Calculated properties

Q: What does r2SCAN+rVV10 give for the reaction Ge-Se + NH3 → Ge-NH2 + H-Se of one molecule with one Ge-Se bond in amorphous phase of GeSe2 (at one 2.4 Å bond picked for a low transition state, with the attacked Ge bonded to 4 Se, and the leaving Se to 2 Ge at an angle of 79° to the bond, at the transition state) (remark: a learned potential made the glass; a higher saddle may lie on the way)?
A: The Bader charge on Ge at the site of attack is 1.29 e, the q_Bader(leaving Se) is -0.21 e, the Bader charge q of the N from the incoming molecule is -1.31 e and the q_Bader(transferred H) is 0.01 e.

Q: What does r2SCAN+rVV10 give for the reaction Ge-Ge + HF → Ge-F + H-Ge of one molecule with one Ge-Ge bond in amorphous phase of GeSe (at one 2.55 Å bond picked as typical, with the attacked Ge bonded to 2 Se and 2 Ge, and the leaving Ge to 3 Se and 1 Ge at angles of 105°, 115° and 132° to the bond, with the molecule beside it, before it reacts) (remark: a learned potential made the glass)?
A: The Bader charge on Ge at the site of attack is 0.61 e, the q_Bader(leaving Ge) is 0.79 e, the Bader charge q of the F from the incoming molecule is -0.82 e and the q_Bader(transferred H) is 0.68 e.